Relaxed structures from a DFT study of an O vacancy near the interface of orthorhombic HfO2(100) on amorphous Al2O3

They can include metastable forms and reference structures, such as a clean host or a free molecule. Learned potentials proposed many of the starting structures, and made any amorphous part.

A periodic cell (Al108Hf100O361), relaxed in HSE06:
569
Lattice="11.312 11.2991 0 -11.2096 11.2991 0 0 0 24.4026" pbc="T T T"
O 7.142 15.247 0.036
O -4.123 15.252 0.035
O -7.65 8.153 0.113
O 3.605 8.15 0.112
O 7.512 8.647 0.109
O -3.761 8.659 0.106
O -6.765 10.737 0.089
O 4.486 10.739 0.093
O -5.034 12.904 0.09
O 6.227 12.893 0.09
O 1.38 3.395 0.161
O -2.668 6.089 0.162
O 1.421 14.699 0.161
O -6.535 15.774 0.235
O 4.731 15.775 0.234
O -2.601 17.385 0.209
O -1.212 10.042 0.373
O 10.046 10.035 0.382
O -0.169 6.455 0.527
O -9.438 10.957 0.526
O 1.813 10.956 0.528
O -2.249 13.478 0.507
O 9.011 13.477 0.506
O -0.108 17.767 0.515
Hf -4.861 11.085 0.935
Hf 6.395 11.069 0.94
Hf -2.43 4.234 1.136
Hf 4.131 6.368 1.053
Hf -9.3 12.955 1.125
Hf 1.949 12.958 1.118
Hf -2.383 15.542 1.141
Hf 4.188 17.67 1.051
Hf -0.199 8.322 1.213
Hf -0.151 19.62 1.234
Hf 1.069 5.059 1.415
Hf 1.119 16.375 1.415
Hf -3.731 7.192 1.497
Hf -8.008 9.703 1.46
Hf 3.243 9.697 1.457
Hf -1.369 11.914 1.544
Hf 9.89 11.912 1.547
Hf 5.571 14.332 1.459
Hf -5.671 14.358 1.469
Hf -3.687 18.474 1.527
O -7.433 13.103 1.816
O 3.812 13.109 1.819
O -3.117 10.896 1.963
O 8.142 10.898 1.969
O -0.659 4.03 2.079
O 1.542 8.556 2.071
O -0.629 15.395 2.107
O 1.598 19.87 2.07
O 5.933 6.121 2.223
O -5.353 6.156 2.223
O -1.831 7.903 2.407
O -1.796 19.12 2.43
O 0.43 1.133 2.484
O 2.803 5.625 2.516
O -6.163 10.202 2.459
O 5.082 10.185 2.458
O 0.48 12.455 2.481
O 7.347 14.705 2.549
O 2.855 16.934 2.516
O -3.869 14.784 2.57
O -7.396 7.975 2.715
O 3.866 7.959 2.711
O -5.136 12.543 2.682
O 6.097 12.508 2.682
O 1.634 3.377 2.763
O -2.918 5.647 2.779
O -0.712 10.236 2.842
O 1.671 14.695 2.761
O -0.666 21.494 2.838
O 0.403 6.359 3.119
O -4.169 8.511 3.11
O 7.085 8.52 3.106
O -8.595 10.892 3.133
O 2.657 10.884 3.134
O 0.452 17.685 3.107
O 9.429 13.048 3.221
O -1.833 13.056 3.215
O -6.324 15.216 3.227
O 4.931 15.229 3.225
Hf -2.482 9.623 3.683
Hf 8.769 9.62 3.696
Hf -6.858 11.946 3.699
Hf 4.386 11.935 3.705
Hf -0.147 2.878 3.762
Hf -4.682 5.11 3.844
Hf 2.12 7.396 3.77
Hf -0.103 14.184 3.762
Hf 2.171 18.7 3.766
Hf -4.595 16.43 3.855
Hf -1.397 17.633 4.021
Hf 3.076 4.064 4.103
Hf -1.407 6.337 4.067
Hf -5.941 8.62 4.082
Hf 5.312 8.619 4.085
Hf -10.445 10.845 4.091
Hf 0.813 10.851 4.097
Hf -3.663 13.144 4.082
Hf 7.586 13.132 4.068
Hf 3.113 15.37 4.102
O 0.954 8.814 4.649
O -3.554 11.072 4.626
O 7.703 11.064 4.628
O -8.036 13.303 4.625
O 3.218 13.31 4.623
O -1.28 15.599 4.639
O -1.291 4.306 4.663
O -5.822 6.58 4.697
O 5.43 6.588 4.693
O 1.011 20.114 4.652
O 0.158 1.284 5.113
O 2.415 5.814 5.115
O -2.072 8.081 5.071
O -6.578 10.367 5.103
O 4.679 10.366 5.107
O 0.207 12.59 5.114
O 2.461 17.117 5.114
O -2.029 19.377 5.068
O -4.292 14.832 5.187
O 6.965 14.832 5.173
O -5.424 12.597 5.343
O 5.834 12.596 5.343
O -3.143 17.113 5.329
O 1.307 3.536 5.38
O -3.193 5.808 5.357
O -7.708 8.093 5.356
O 3.544 8.096 5.354
O -0.923 10.332 5.41
O 10.332 10.328 5.404
O 1.347 14.843 5.375
O -0.186 6.548 5.814
O -4.666 8.829 5.805
O 6.592 8.83 5.804
O -9.185 11.047 5.834
O 2.078 11.053 5.837
O -2.407 13.322 5.833
O 8.849 13.321 5.826
O -6.899 15.578 5.849
O 4.366 15.582 5.841
O -0.16 17.835 5.803
Hf -2.549 4.068 6.391
Hf 4.212 6.338 6.381
Hf -0.296 8.596 6.376
Hf -4.775 10.862 6.367
Hf 6.482 10.863 6.371
Hf -9.264 13.081 6.38
Hf 1.992 13.087 6.381
Hf -2.499 15.372 6.388
Hf 4.262 17.639 6.385
Hf -0.247 19.884 6.366
Hf 0.963 5.12 6.712
Hf -3.526 7.39 6.7
Hf -8.012 9.656 6.725
Hf 3.248 9.658 6.729
Hf -1.268 11.907 6.713
Hf 9.993 11.907 6.708
Hf -5.735 14.161 6.732
Hf 5.522 14.16 6.731
Hf 1.006 16.429 6.707
Hf -3.474 18.692 6.696
O -5.209 6.231 7.248
O 6.057 6.226 7.241
O -0.727 3.962 7.295
O 1.527 8.545 7.29
O -2.977 10.77 7.301
O 8.282 10.772 7.299
O -7.443 12.995 7.29
O 3.815 12.998 7.289
O -0.676 15.257 7.287
O 1.577 19.835 7.284
O 0.466 1.114 7.716
O 2.733 5.646 7.697
O -1.76 7.924 7.743
O 0.518 12.412 7.718
O 7.294 14.701 7.748
O 2.782 16.947 7.694
O -1.71 19.225 7.742
O -6.216 10.166 7.775
O 5.045 10.167 7.778
O -3.961 14.7 7.754
O -2.787 16.946 7.949
O 1.612 3.373 8.023
O -2.84 5.644 7.961
O -7.369 7.918 7.97
O 3.894 7.917 7.968
O -0.643 10.156 8.002
O -5.082 12.439 8.004
O 6.176 12.44 8.004
O 1.662 14.673 8.019
O -0.593 21.456 7.997
O 0.394 6.258 8.447
O 7.16 8.472 8.446
O 0.442 17.558 8.443
O -4.1 8.472 8.45
O -8.564 10.75 8.492
O 2.698 10.752 8.496
O -1.83 13.044 8.479
O 9.429 13.047 8.475
O -6.311 15.257 8.482
O 4.947 15.258 8.479
Hf -0.19 2.845 9.018
Hf -4.655 5.13 8.987
Hf 2.122 7.352 8.979
Hf -2.433 9.669 9.048
Hf 8.829 9.67 9.045
Hf -6.832 11.868 9.019
Hf 4.427 11.87 9.021
Hf -0.139 14.144 9.016
Hf -4.602 16.429 8.985
Hf 2.172 18.652 8.978
Hf 3.094 3.991 9.346
Hf -1.411 6.358 9.334
Hf -10.431 10.765 9.281
Hf 0.832 10.764 9.285
Hf 3.142 15.292 9.344
Hf -1.362 17.659 9.332
Hf -5.889 8.537 9.383
Hf 5.372 8.537 9.382
Hf -3.633 13.134 9.403
Hf 7.629 13.133 9.402
O -5.909 6.497 9.815
O 5.352 6.496 9.812
O 0.94 8.759 9.908
O -8.021 13.25 9.916
O 3.238 13.251 9.916
O 0.99 20.058 9.905
O -1.232 4.332 9.98
O -3.569 11.109 9.958
O 7.691 11.109 9.956
O -1.183 15.632 9.975
O 2.44 5.718 10.222
O 2.489 17.018 10.22
O 0.195 1.192 10.28
O 0.246 12.492 10.28
O -4.231 14.873 10.339
O 7.032 14.872 10.336
O -1.996 8.087 10.393
O -1.945 19.387 10.391
O -3.231 5.854 10.515
O -6.533 10.3 10.483
O 4.728 10.301 10.483
O -3.179 17.154 10.51
O -7.747 8.032 10.63
O 3.515 8.032 10.629
O -0.986 10.384 10.598
O 10.274 10.384 10.596
O 1.305 3.463 10.689
O -5.491 12.629 10.679
O 5.769 12.63 10.679
O 1.354 14.764 10.687
O -4.526 8.85 10.999
O 6.735 8.851 10.997
O -0.194 6.583 11.172
O -9.164 10.882 11.175
O 2.097 10.884 11.176
O -2.365 13.318 11.152
O 8.896 13.317 11.15
O -6.876 15.526 11.209
O 4.385 15.526 11.207
O -0.143 17.882 11.169
Hf -9.338 12.857 11.49
Hf 1.921 12.859 11.49
Hf -2.668 4.138 11.624
Hf 4.084 6.259 11.598
Hf -0.246 8.708 11.622
Hf -2.617 15.438 11.623
Hf 4.135 17.558 11.598
Hf -0.195 20.008 11.62
Hf -4.769 10.813 11.673
Hf 6.492 10.813 11.673
Hf 0.798 5.029 11.876
Hf -3.42 7.381 11.937
Hf 0.849 16.329 11.875
Hf -3.368 18.681 11.935
Hf -7.883 9.509 12.087
Hf 3.378 9.509 12.088
Hf -1.239 11.906 12.143
Hf 10.023 11.906 12.142
Hf -5.888 14.029 12.182
Hf 5.371 14.029 12.182
O -5.379 6.786 12.328
O 5.882 6.786 12.327
O -0.857 4.09 12.633
O -0.806 15.389 12.631
O 2.359 5.898 12.708
O -2.867 10.63 12.669
O 8.394 10.631 12.668
O -7.808 13.261 12.723
O 3.452 13.261 12.723
O 2.41 17.197 12.707
O 1.492 8.499 12.761
O 1.543 19.798 12.761
O 0.399 1.625 12.899
O 0.45 12.924 12.9
O -4.121 14.68 12.939
O 7.139 14.679 12.938
O -2.959 5.68 13.069
O -1.617 8.054 13.096
O -0.202 10.305 13.082
O -2.908 16.98 13.067
O -1.566 19.354 13.095
O -0.151 21.604 13.081
O -6.069 9.778 13.157
O 5.193 9.777 13.156
O -5.113 12.223 13.174
O 6.147 12.222 13.173
O -7.458 7.686 13.393
O 3.804 7.686 13.393
O -3.898 8.212 13.814
O 7.364 8.213 13.811
O -1.865 1.939 13.888
Al -0.332 2.953 13.92
O 1.365 3.855 13.875
Al -5.655 7.757 13.869
Al 5.607 7.758 13.868
O -8.407 10.406 13.871
O 2.855 10.406 13.872
O -1.813 13.238 13.889
Al -0.281 14.253 13.92
O 1.416 15.155 13.873
Al 2.103 7.135 14.016
Al -2.616 9.472 14.046
Al 8.645 9.473 14.045
Al 2.154 18.434 14.016
O -6.803 15.069 14.108
O 4.457 15.069 14.108
Al 1.187 9.88 14.165
Al -8.326 14.176 14.152
Al 2.933 14.177 14.152
Al 1.237 21.178 14.164
Al -3.316 14.01 14.334
Al 7.944 14.009 14.333
O 0.317 6.34 14.429
O 0.368 17.639 14.428
Al -3.6 5.717 14.711
Al -1.117 7.327 14.705
Al -3.548 17.016 14.71
Al -1.066 18.626 14.704
O -5.351 6.053 14.778
O 5.911 6.054 14.777
Al -4.838 11.631 14.799
Al 6.423 11.63 14.799
Al -7.065 9.916 14.975
Al 4.196 9.915 14.976
Al 4.462 5.138 15.176
O -3.507 10.515 15.231
O 7.755 10.515 15.231
Al 4.512 16.437 15.176
O 2.752 5.791 15.329
O 1.576 8.393 15.262
O 2.802 17.09 15.328
O 1.626 19.692 15.262
O -3.195 4.12 15.391
Al 0.971 4.938 15.373
O -1.262 9.019 15.369
O -3.142 15.42 15.392
Al 1.022 16.237 15.373
O -1.21 20.319 15.368
O -6.019 8.49 15.461
O 5.243 8.49 15.461
O -4.248 13.11 15.47
O 7.014 13.108 15.47
O -8.876 13.4 15.528
O 2.382 13.402 15.529
O -0.49 3.844 15.561
O -10.494 10.943 15.606
O 0.768 10.943 15.606
O -0.438 15.143 15.561
O -2.365 6.571 15.707
O -2.314 17.871 15.705
O -6.214 11.285 15.774
O 5.047 11.284 15.775
O -8.041 9.914 16.496
O 3.221 9.913 16.497
Al -9.553 12.196 16.485
Al 1.705 12.199 16.486
Al -1.92 3.974 16.631
Al -0.289 9.927 16.559
Al -1.868 15.272 16.632
Al -0.237 21.226 16.559
O 4.427 4.862 16.929
Al 2.204 8.61 16.919
Al -3.085 10.266 16.926
Al 8.177 10.266 16.926
O 4.477 16.16 16.929
Al 2.255 19.909 16.919
Al -5.171 8.112 16.967
Al 6.092 8.112 16.966
O 1.158 5.215 17.196
Al -3.915 13.285 17.162
Al 7.347 13.283 17.161
O 1.208 16.515 17.196
O -2.217 2.317 17.253
O -3.436 8.594 17.294
O 7.826 8.594 17.294
O -2.167 13.616 17.255
O -4.638 6.433 17.406
O -1.487 10.857 17.421
O 9.775 10.858 17.422
O -4.585 17.732 17.407
Al 2.91 5.642 17.451
Al -6.93 10.964 17.462
Al 4.33 10.965 17.462
Al 2.961 16.941 17.452
Al -2.735 6.856 17.636
Al -2.682 18.155 17.635
O 0.47 1.382 17.729
O 3.086 7.36 17.743
O -3.944 11.595 17.731
O 7.32 11.594 17.734
O 0.519 12.681 17.73
O 3.138 18.659 17.742
O 0.718 9.143 17.785
O -8.421 11.948 17.834
O 2.839 11.95 17.833
O 0.771 20.443 17.787
O -5.936 9.386 17.894
O 5.326 9.385 17.894
O -4.791 14.505 17.901
O 6.469 14.504 17.897
Al -5.296 16.142 17.894
Al 5.964 16.14 17.891
O -2.301 5.06 17.966
O -2.246 16.361 17.966
O -0.975 7.138 18.231
Al -1.143 12.492 18.189
Al 10.121 12.494 18.184
O -0.924 18.441 18.23
Al 0.209 5.836 18.568
Al 0.259 17.138 18.568
O -6.177 11.576 18.994
O 5.084 11.576 18.993
Al -9.572 12.389 19.149
Al 1.69 12.392 19.148
O 3.092 5.334 19.274
Al 0.042 8.318 19.28
O 3.144 16.634 19.275
Al 0.094 19.618 19.283
Al -4.341 11.404 19.446
Al 6.92 11.402 19.448
O 1.207 6.982 19.464
O 1.26 18.283 19.463
Al -6.285 9.212 19.582
Al 4.975 9.21 19.581
O -1.122 2.101 19.749
O 1.657 2.842 19.722
O -3.311 6.788 19.705
Al 3.045 7.227 19.733
O 1.709 14.144 19.722
O -5.386 16.238 19.657
O 5.876 16.235 19.654
O -3.259 18.086 19.71
Al 3.096 18.527 19.733
O -0.458 4.725 19.759
O -6.293 7.471 19.844
O 4.967 7.47 19.848
O -8.06 9.182 19.815
O 3.2 9.181 19.813
O -1.07 13.405 19.751
O -0.407 16.03 19.762
Al -2.263 5.128 19.939
Al -2.212 16.43 19.944
O -10.736 11.148 19.956
O 0.526 11.151 19.954
O -2.485 11.472 20.011
O 8.771 11.466 20.022
O -1.473 8.875 20.12
O -1.421 20.172 20.125
Al 3.031 3.877 20.221
Al 3.083 15.176 20.222
O -3.182 3.691 20.301
Al -4.984 6.451 20.325
Al 6.277 6.452 20.332
O -4.864 9.978 20.34
O 6.393 9.976 20.341
O -6.788 14.128 20.298
O 4.474 14.129 20.3
O -3.133 14.992 20.3
Al 0.069 3.189 20.391
Al -6.783 12.378 20.427
Al 4.48 12.378 20.427
O -4.448 12.923 20.352
O 6.812 12.923 20.35
Al 0.121 14.493 20.391
Al -4.974 14.674 20.439
Al 6.288 14.674 20.442
O -8.466 11.858 20.498
O 2.797 11.859 20.496
Al -1.052 10.558 20.645
Al -2.659 13.269 20.622
Al 8.601 13.264 20.623
Al -9.216 10.213 20.731
Al 2.046 10.215 20.728
Al 10.207 10.556 20.651
O 0.818 8.916 20.957
O 0.87 20.214 20.963
Al -2.392 7.675 21.127
Al -2.341 18.973 21.134
O -1.982 5.975 21.555
O -1.935 17.271 21.564
O 3.022 7.155 21.788
O 3.077 18.454 21.787
O 2.502 4.282 21.917
O 2.553 15.582 21.917
O -3.546 8.698 22.025
O 7.712 8.698 22.027
O -6.228 11.606 21.951
O 5.035 11.606 21.952
O 0.203 2.746 22.1
O -4.869 6.246 22.061
Al -4.958 10.264 22.091
Al 6.306 10.26 22.092
O 0.252 14.049 22.099
O -4.817 17.548 22.069
O -5.036 14.823 22.256
O 6.229 14.819 22.259
O 0.466 6.329 22.434
Al 0.276 8.085 22.392
O -8.496 10.072 22.408
O 2.766 10.074 22.405
O -1.004 10.542 22.396
O 10.26 10.536 22.402
O -2.525 13.363 22.394
O 8.738 13.358 22.394
O 0.519 17.63 22.43
Al 0.326 19.386 22.4
O -5.986 8.869 22.538
O 5.275 8.869 22.547
Al 2.126 5.885 22.633
Al 2.178 17.186 22.632
Al -7.684 8.528 22.789
Al 3.576 8.528 22.789
Al 1.775 2.973 22.896
O -1.432 7.966 22.884
Al 1.822 14.277 22.897
O -1.384 19.26 22.886
Al -4.695 7.762 23.097
Al 6.567 7.764 23.111
Al -7.578 11.446 23.098
Al 3.683 11.449 23.096
Al -1.242 5.986 23.281
Al -3.985 13.798 23.348
Al -1.182 17.287 23.287
Al -1.123 2.463 23.409
Al 8.812 9.546 23.396
Al -2.447 9.555 23.389
O -3.864 10.842 23.388
O 7.395 10.834 23.395
O -8.488 12.905 23.396
O 2.769 12.907 23.395
Al -1.075 13.768 23.409
Al 7.279 13.791 23.351
Al -5.193 16.274 23.388
Al 6.076 16.273 23.387
O -1.259 4.213 23.771
O 0.818 8.907 23.818
Al 0.262 10.649 23.792
O -1.208 15.517 23.77
O 0.864 20.201 23.832
Al 0.314 21.943 23.8
O -0.151 1.098 24.216
O -0.097 12.402 24.212
O -5.368 6.666 24.314
O 5.885 6.665 24.321
O 2.427 5.82 24.358
O 2.48 17.119 24.356
